DFT results

According to r²SCAN, IrZrSi [#189] has a CIELAB lightness of 77, a colour parameter a* of -2, a CIELAB yellow-blue coordinate b* of 4 and a CIE 1976 a,b chroma of 4.
According to r²SCAN, Al3Th [#194] has a CIELAB lightness of 85, a colour parameter a* of -1, a CIELAB yellow-blue coordinate b* of 2 and a CIE 1976 a,b chroma of 2.